Calculations on the O-covered Ni–Cu–Ni(111) surface under a strain of +2% with the mean of r2SCAN and BEEF-vdW yield an adsorption energy E_ads of O at 1/4 monolayer of -2.70 eV, an incremental adsorption energy of O from 1/4 to 1/2 ML coverage of -1.66 eV, an incremental adsorption energy of O from 1/2 to 1 ML coverage of -0.089 eV, a ν⊥(O) at 1/4 ML of 497 cm⁻¹ and an energy change ΔE for reversing the order of the top two layers beneath an oxygen adlayer of 0.39 eV atom⁻¹.

Calculations on oxygen on Ir(111) at +2.5% strain with PET-MAD (a learned potential) yield an adsorption energy E_ads of O at 1/4 monolayer of -2.94 eV, an incremental adsorption energy of O from 1/4 to 1/2 ML coverage of -2.27 eV, an incremental adsorption energy of O from 1/2 to 1 ML coverage of -1.07 eV and a ν⊥(O) at 1/4 ML of 442 cm⁻¹.

Calculations on O adsorbed on monolayer Zn on Os(0001) with the mean of r2SCAN and BEEF-vdW yield an adsorption energy E_ads of O at 1/4 monolayer of -1.93 eV, an incremental adsorption energy of O from 1/4 to 1/2 ML coverage of -1.47 eV, an incremental adsorption energy of O from 1/2 to 1 ML coverage of 0.48 eV, a work function at 1/4 ML relative to the clean surface of 0.70 eV, a ν⊥(O) at 1/4 ML of 402 cm⁻¹ and an energy change ΔE for reversing the order of the top two layers beneath an oxygen adlayer of 0.84 eV atom⁻¹.

With the mean of r2SCAN and BEEF-vdW, we obtain for oxygen on the (0001) face of hafnium subjected to +2% strain an adsorption energy E_ads of O at 1/4 monolayer of -6.29 eV, an incremental adsorption energy of O from 1/4 to 1/2 ML coverage of -6.12 eV, an incremental adsorption energy of O from 1/2 to 1 ML coverage of -5.40 eV, a ν⊥(O) at 1/4 ML of 424 cm⁻¹ and an energy change ΔE for reversing the order of the top two layers beneath an oxygen adlayer of 0.00 eV atom⁻¹.

With PET-MAD (a learned potential), we obtain for oxygen on the (111) face of platinum subjected to +1% strain an adsorption energy E_ads of O at 1/4 monolayer of -2.18 eV, an incremental adsorption energy of O from 1/4 to 1/2 ML coverage of -1.55 eV, an incremental adsorption energy of O from 1/2 to 1 ML coverage of -0.459 eV and a ν⊥(O) at 1/4 ML of 444 cm⁻¹.

Calculations on O-covered Ag(111) with r2SCAN (VASP, free layers: 2, k points: 12, layers: 4) yield an adsorption energy E_ads of O at 1/4 monolayer of -0.454 eV and a work function at 1/4 ML relative to the clean surface of 1.2 eV.

Calculations on the O-covered Ir–Pt–Ir(111) surface under a strain of -1.8% with BEEF-vdW (Quantum ESPRESSO, free layers: 2, k points: 12, layers: 4) yield an adsorption energy E_ads of O at 1/4 monolayer of -1.81 eV, an incremental adsorption energy of O from 1/4 to 1/2 ML coverage of -1.28 eV, an incremental adsorption energy of O from 1/2 to 1 ML coverage of -0.0186 eV, a work function at 1/4 ML relative to the clean surface of 0.25 eV and a ν⊥(O) at 1/4 ML of 516 cm⁻¹.

With r2SCAN (our DFT code, free layers: 3, k points: 12, layers: 6, spin orbit: False), we obtain for oxygen on a monolayer of Pt on Pt on Al(111) an adsorption energy E_ads of O at 1/4 monolayer of -1.28 eV, a work function at 1/4 ML relative to the clean surface of -0.15 eV and a ν⊥(O) at 1/4 ML of 445 cm⁻¹.

With HSE06 (our DFT code), we obtain for oxygen on the (0001) face of ruthenium subjected to +1% strain an adsorption energy E_ads of O at 1/4 monolayer of -2.86 eV and a work function at 1/4 ML relative to the clean surface of 0.40 eV.

Calculations on oxygen adsorbed on a V bilayer on Ni(111) at a strain of +4.3% with PET-MAD (a learned potential) yield an adsorption energy E_ads of O at 1/4 monolayer of -6.26 eV, an incremental adsorption energy of O from 1/4 to 1/2 ML coverage of -5.27 eV, an incremental adsorption energy of O from 1/2 to 1 ML coverage of -4.45 eV and a ν⊥(O) at 1/4 ML of 562 cm⁻¹.

Calculations on oxygen on a monolayer of Tc on Ru(0001) with HSE06 (our DFT code) yield an adsorption energy E_ads of O at 1/4 monolayer of -3.57 eV and a work function at 1/4 ML relative to the clean surface of 0.10 eV.

Calculations on oxygen on the (111) face of nickel subjected to +4% strain with the mean of r2SCAN and BEEF-vdW yield an adsorption energy E_ads of O at 1/4 monolayer of -2.55 eV, an incremental adsorption energy of O from 1/4 to 1/2 ML coverage of -1.76 eV and an energy change ΔE for reversing the order of the top two layers beneath an oxygen adlayer of 0.00 eV atom⁻¹.

Calculations on oxygen adsorbed on Al(111) with a subsurface V layer with the mean of r2SCAN and BEEF-vdW yield an adsorption energy E_ads of O at 1/4 monolayer of -4.19 eV, an incremental adsorption energy of O from 1/4 to 1/2 ML coverage of -4.47 eV, an incremental adsorption energy of O from 1/2 to 1 ML coverage of -5.24 eV, a work function at 1/4 ML relative to the clean surface of -0.01 eV, a ν⊥(O) at 1/4 ML of 373 cm⁻¹ and an energy change ΔE for reversing the order of the top two layers beneath an oxygen adlayer of 0.55 eV atom⁻¹.

With BEEF-vdW (Quantum ESPRESSO, free layers: 2, layers: 4), we obtain for oxygen on Re(0001) an adsorption energy E_ads of O at 1/4 monolayer of -3.51 eV, an incremental adsorption energy of O from 1/4 to 1/2 ML coverage of -3.42 eV and a work function at 1/4 ML relative to the clean surface of 0.13 eV.

Calculations on O/Ru(1 ML)/Cd/Ag(111) (ε = -2%) with PET-MAD (a learned potential) yield an adsorption energy E_ads of O at 1/4 monolayer of -4.70 eV, an incremental adsorption energy of O from 1/4 to 1/2 ML coverage of -4.06 eV, an incremental adsorption energy of O from 1/2 to 1 ML coverage of -3.44 eV and a ν⊥(O) at 1/4 ML of 446 cm⁻¹.

Calculations on oxygen on the (0001) face of titanium subjected to -3% strain with r2SCAN (VASP) yield an adsorption energy E_ads of O at 1/4 monolayer of -6.29 eV, an incremental adsorption energy of O from 1/4 to 1/2 ML coverage of -5.83 eV, an incremental adsorption energy of O from 1/2 to 1 ML coverage of -5.11 eV, a work function at 1/4 ML relative to the clean surface of -0.17 eV and a ν⊥(O) at 1/4 ML of 482 cm⁻¹.

Calculations on the O-covered Ni–Ir–Ni(111) surface under a strain of +5% with PET-MAD (a learned potential) yield an adsorption energy E_ads of O at 1/4 monolayer of -3.97 eV, an incremental adsorption energy of O from 1/4 to 1/2 ML coverage of -3.06 eV, an incremental adsorption energy of O from 1/2 to 1 ML coverage of -1.46 eV and a ν⊥(O) at 1/4 ML of 514 cm⁻¹.

With the mean of r2SCAN and BEEF-vdW, we obtain for the O-covered Ru–Pd–Ru(0001) surface under a strain of +4% an adsorption energy E_ads of O at 1/4 monolayer of -3.49 eV, an incremental adsorption energy of O from 1/4 to 1/2 ML coverage of -2.89 eV, an incremental adsorption energy of O from 1/2 to 1 ML coverage of -2.21 eV, a work function at 1/4 ML relative to the clean surface of 0.00 eV, a ν⊥(O) at 1/4 ML of 404 cm⁻¹ and an energy change ΔE for reversing the order of the top two layers beneath an oxygen adlayer of 0.011 eV atom⁻¹.

Calculations on oxygen on the (110) face of tungsten subjected to -4.9% strain with PET-MAD (a learned potential) yield an adsorption energy E_ads of O at 1/4 monolayer of -4.66 eV, an incremental adsorption energy of O from 1/4 to 1/2 ML coverage of -4.78 eV, an incremental adsorption energy of O from 1/2 to 1 ML coverage of -4.17 eV and a ν⊥(O) at 1/4 ML of 544 cm⁻¹.